beta-Ga2O3 (space group C2/m), Li substituting for Ga, charge +1, spin 3/2, on the Ga site with 4 O at a mean 1.84 Å, about Cs symmetry, nucleus: Ga with 4 O at 1.83 to 1.86 Å, 5.33 Å from the atom with the most spin | HSE06 hybrid DFT (remark: the ground state is unsure; the isotropic part lacks core polarization) | principal ⁶⁹Ga hyperfine value (smallest in size): -12.1 MHz | principal ⁶⁹Ga hyperfine value (middle in size): -12.9 MHz | principal ⁶⁹Ga hyperfine value (largest in size): -13.0 MHz
3C-GaP, complex formed by Mg substituting for Ga and Zn substituting for Ga, charge -1, spin 1/2, about Cs symmetry, nucleus: Ga with 4 P at 2.32 to 2.37 Å, 2.32 Å from the atom with the most spin, mean of 2 alike | HSE06 hybrid DFT (remark: probably depends on the cell's size; the isotropic part lacks core polarization) | principal ⁶⁹Ga hyperfine value (smallest in size): -44.1 MHz | principal ⁶⁹Ga hyperfine value (middle in size): -44.9 MHz | principal ⁶⁹Ga hyperfine value (largest in size): -47.7 MHz
wurtzite GaN (space group P6_3mc), complex formed by Mg substituting for Ga and P substituting for N, charge 0, spin 1/2, about C3v symmetry, nucleus: Ga with 3 N at 1.92 to 1.95 Å and 1 P at 2.23 Å, 2.23 Å from the atom with the most spin, mean of 3 alike | HSE06 hybrid DFT (remark: the isotropic part lacks core polarization) | principal ⁶⁹Ga hyperfine value (smallest in size): -36.2 MHz | principal ⁶⁹Ga hyperfine value (middle in size): -46.5 MHz | principal ⁶⁹Ga hyperfine value (largest in size): -47.4 MHz
zinc-blende GaAs, complex formed by Si substituting for As and a vacant As site, charge +1, spin 1/2, about Cs symmetry, nucleus: Ga with 4 As at 2.45 to 2.47 Å, 4.02 Å from the atom with the most spin, mean of 2 alike | HSE06 hybrid DFT (remark: this charge is never the stable one; the isotropic part lacks core polarization) | principal ⁶⁹Ga hyperfine value (smallest in size): 48.8 MHz | principal ⁶⁹Ga hyperfine value (middle in size): 49.9 MHz | principal ⁶⁹Ga hyperfine value (largest in size): 61.8 MHz